First-principles data

Task: estimate the PBEsol result for Y4Zr4Bi3Sb in Amm2.
Answer: mean atomic volume 25.2 Å3/atom

Q: What does PBEsol give for Zr_Ti (14-fold site) in Ti2Sn in P63/mmc (1/24 substitution)?
A: The energy of substitution is -0.25 eV.

Q: What does HSE06 give for Au5Cu4Ge in P4/mmm (remark: doubtful: it includes the strain energy of another functional's geometry)?
A: The heat of formation is -0.01 eV atom⁻¹.

Q: What does PBEsol give for a thin (100)-oriented layer of Pt5Ag6 (~9 Å slab cut parallel to {211} of the cubic parent structure, with Pd occupying the outermost Pt sites)?
A: The average nearest-neighbor distance ⟨dNN⟩ is 2.732 Å, the height difference Δz between the highest and lowest atoms is 8.004 Å and the minimum distance d_min from a substitution site to any atom in the rest of the slab is 2.716 Å.

Q: What does HSEsol give for a sheet of MoSeTe in Pnnm (2 layers)?
A: The VBM depth below vacuum is 5.38 eV.

Task: estimate the r2SCAN result for the (010) K2N2Cl surface in C2/m (12.6-Å-thick slab).
Answer: D(E) averaged from about 0.2 eV below to about 0.2 eV above EF 0.546 states/eV per atom

Q: What does HSE06 give for Mg3LuSc2N3O3 in C2/m?
A: The ΘD (elastic) is 754.9 K.

Task: estimate the r2SCAN result for the (010) Al5As3Sb2 surface in Cm (4.2-Å-thick slab).
Answer: VBM depth below vacuum 5.63 eV

Q: What does PET-OMat-S (machine-learned potential) give for Pd3Ag2Sn in P2/m?
A: The VRH shear modulus G is 35.42 GPa, the Hill-averaged Young's modulus is 96.84 GPa, the νH is 0.367, the polycrystalline longitudinal elastic wave velocity vl is 3.975 km/s, the polycrystalline shear wave velocity is 1.823 km/s and the ΘD (elastic) is 238.0 K.

Task: estimate the r2SCAN result for the (10-10) ZrNiAuAl surface in P-3m1 (11.0-Å-thick slab).
Answer: average nearest-neighbor distance ⟨dNN⟩ 2.537 Å, z_max − z_min of the slab's atomic positions 9.838 Å and shortest interatomic distance 2.445 Å

Task: estimate the TM result for the (101) Ta4NbW surface in P4/mmm (9.3-Å-thick slab).
Answer: D(E) averaged from about 0.2 eV below to about 0.2 eV above EF 1.154 states/eV per atom

Q: What does PBEsol give for the (110) W3GeSi5 surface in I4mm (9.1-Å-thick slab)?
A: The D(E) averaged from about 0.2 eV below to about 0.2 eV above EF is 0.487 states/eV per atom.